First-principles data

Q: What does transition-state theory on rev-vdW-DF2//r2SCAN+rVV10 (no better than guessing on published processes) give for the initial uptake of (1-ethyl-1,4-cyclohexadiene)(ethylbenzene)ruthenium after the inhibitor ethanol (100 Pa; a full layer wherever it stays) on bare TiN(100) versus amorphous SiO2 with 4.1 OH per nm² (precursor at 10 Pa) (remark: this method missed its lab check on sticking probabilities; first steps on ideal surfaces, not a film's selectivity; one patch of a glass that a learned potential made; the limits are for a further step that takes 1 s or no time; the reference surface relaxed to a lower form; the slab has a lower form; this approach missed its lab check on selectivity; uptake on SiO2 is rough; uptake on TiN(100) may be too low)?
A: The lower limit of lg(r_TiN(100)/r_SiO2) at 150 °C is -72.3, the lower limit of lg(r_TiN(100)/r_SiO2) at 250 °C is -58.5, the lower limit of lg(r_TiN(100)/r_SiO2) at 350 °C is -48.9, the upper limit of the common logarithm of the ratio of the uptake rate on the (100) surface of TiN to that on SiO2 at 150 °C is -66.2, the upper limit of the common logarithm of the ratio of the uptake rate on the (100) surface of TiN to that on SiO2 at 250 °C is -50.6 and the upper limit of the common logarithm of the ratio of the uptake rate on the (100) surface of TiN to that on SiO2 at 350 °C is -41.7.